DFT results

isolated slab with 8 metal-atom layers built from bulk ferroelectric Pca21 ZrO2 in the (011) orientation, polar axis c, with 1 × (O²⁻ added on the positive face and O²⁻ taken off on the negative face) per 38 Å² cell
functional: r2SCAN+rVV10
remark: not checked against measurements; it may have no barrier to the lower form; only metastable
bulk-referenced out-of-plane strain between cation planes 1 and 2 (labeled from the face with positive bound polarization charge): 4.2 %
bulk-referenced out-of-plane strain between cation planes 2 and 3 (labeled from the face with positive bound polarization charge): -5.1 %
bulk-referenced out-of-plane strain between cation planes 3 and 4 (labeled from the face with positive bound polarization charge): -4.7 %
bulk-referenced out-of-plane strain between cation planes 4 and 5 (labeled from the face with positive bound polarization charge): -3.8 %
bulk-referenced out-of-plane strain between cation planes 5 and 6 (labeled from the face with positive bound polarization charge): 1.0 %
bulk-referenced out-of-plane strain between cation planes 6 and 7 (labeled from the face with positive bound polarization charge): 0.4 %

I41/amd TiO2 (anatase) as a freestanding (101) slab 4 cation layers thick, 2×1 cell, with 2 × (O replaced by 2 F) on each face per 39 Å² cell
functional: r2SCAN+rVV10
remark: not checked against measurements
interlayer relaxation between cation layers 1 and 2 relative to the bulk (numbered from the surface, averaged over both faces): 0.7 %
interlayer relaxation between cation layers 2 and 3 relative to the bulk (numbered from the surface, averaged over both faces): 0.4 %

free-standing Hf0.5Zr0.5O2 slab (parent phase: monoclinic P21/c, orientation: (011), cation layers: 8), Hf planes alternating with Zr planes, H2O coverage: 1 per 38 Å² cell on each face
functional: r2SCAN+rVV10
remark: not checked against measurements
interlayer relaxation between cation layers 1 and 2 relative to the bulk (numbered from the surface, averaged over both faces): -8.1 %
interlayer relaxation between cation layers 2 and 3 relative to the bulk (numbered from the surface, averaged over both faces): 2.8 %
interlayer relaxation between cation layers 3 and 4 relative to the bulk (numbered from the surface, averaged over both faces): -1.4 %
interlayer relaxation between cation layers 4 and 5 relative to the bulk (numbered from the surface, averaged over both faces): 0.9 %

a free-standing (01-11) film of 6 cation layers cut from hexagonal (P-3m1) La2O3, indexed on a 3.9 × 3.9 × 6.1 Å cell, 2×1 cell, with 1 H2O taken up on each face per 55 Å² cell
functional: r2SCAN+rVV10
remark: not checked against measurements
interlayer relaxation between cation layers 1 and 2 relative to the bulk (numbered from the surface, averaged over both faces): 0.4 %
interlayer relaxation between cation layers 2 and 3 relative to the bulk (numbered from the surface, averaged over both faces): 0.5 %
interlayer relaxation between cation layers 3 and 4 relative to the bulk (numbered from the surface, averaged over both faces): -0.1 %